Simulation summary

LAK on r2SCAN geometries run on amorphous In-Ga oxide (In:Ga = 1:5), O atom (bonded to 3 Ga at 1.84 to 2.14 Å), defect-free, quenched sample 3 (remark: such values missed their lab check; a learned potential made the glass; the sign means little, as η is near 1) finished: C_Q(¹⁷O) = -3.36 MHz
RPBE run on a Ga dangling bond (backed by three N) near the interface of SiO2 on the polar faces of GaN, 0.7 Å into the GaN from interface 1, the Ga face, (0001), of GaN against SiO2, total charge 0, reaction: among the atoms of Ga-H + H2O, a step that breaks Ga-H and O-H and forms Ga-O, Ga-H and H-H (remark: one path at one site in one model; not checked against measurements) finished: reaction energy ΔEr (EFS − EIS) = 0.91 eV
r2SCAN+rVV10//rev-vdW-DF2 run on Co(CO)₃(NO)* → Co(CO)₃* + NO* on N-precovered, Si-terminated CoSi₂(111) (5.4 N/nm²), 1.12 nm² cell (remark: the same calculation in rev-vdW-DF2 missed its lab check on clean surfaces' barriers; the layer has a lower arrangement that the search missed; the barrier may be too high, as the path starts above the reactants' lowest state; the saddle has no imaginary mode on a rigid slab; the surface itself rearranges; the layer rearranges into a higher form than its reference, and a lower one may exist; may include a further rebuilding of the surface; the layer is metastable) finished: energy of the activated complex relative to the reactant in the gas phase = -1.42 eV
PBEsol on HSE06 geometries run on hexagonal La2O3 [P-3m1], Ge on La's site next to Si on La's site, charge -1, spin 1/2, about C1 symmetry, nucleus: La with 7 O at 2.32 to 2.75 Å, 3.86 Å from the atom with the most spin (remark: this charge is never the stable one; the isotropic part lacks core polarization) finished: ¹³⁹La isotropic hyperfine coupling constant = 12.0 MHz, ¹³⁹La dipolar hyperfine term A_dip (A∥ = A_iso + 2A_dip) = 1.99 MHz